DFT results

| crystal | symmetry | case | method | ρλ product along [001] [10⁻¹⁶ Ω m²] |
|---|---|---|---|---|
| HfCuAl | #129 | - | r²SCAN | 26.07 |
| HfGeS | #129 | - | r²SCAN | 196.2 |
| Pd2CuAl3 | #164 | - | r²SCAN | 15.57 |
| TiAu2Zn | #123 | - | r²SCAN | 12.72 |
| WMo5 | #164 | - | GGA-PBEsol | 6.263 |
| Ag2HfZn3 | #123 | lattice fixed to that of Mg2HfZn3 | GGA-PBEsol | 15.68 |
| TiNi2P2 | I4/mmm | on the lattice of ScNi2P2 | GGA-PBEsol | 27.00 |
| TaW2Ru2 | #139 | - | r²SCAN | 20.25 |
| ZrCuAl | #194 | lattice fixed to that of TiCuAl | r²SCAN | 3.833 |
| Zr2Pt3Al | #166 | - | r²SCAN | 12.37 |
| YGaSi2 | #123 | lattice fixed to that of YGaAl2 | GGA-PBEsol | 11.69 |
| SrYSi | #129 | lattice fixed to that of SrYGa | GGA-PBEsol | 24.58 |
| Y3Ru2Zn | #123 | - | r²SCAN | 15.56 |
| ordered Ba0.75Sr0.25 | #123 | - | GGA-PBEsol | 31.73 |
| Pd2AgSn2 | P3m1 | - | r²SCAN | 23.19 |
| CaTiPd2 | P4/mmm | - | GGA-PBEsol | 17.77 |